Calculated properties

r2SCAN run on titanium disilicide in Fddd, Cl substituting for Ti in an off-center position, lattice parameters ordered a < b < c (remark: not checked against measurements) finished: E_f − E_f,min for Cl sites, Ti-rich limit bounded by zero native defect formation energy = 5.27 eV, E_f − E_f,min for Cl sites, Si-rich limit bounded by zero native defect formation energy = 0.00 eV, formation energy relative to the most stable Cl site, at the midpoint of the chemical potential range = 2.53 eV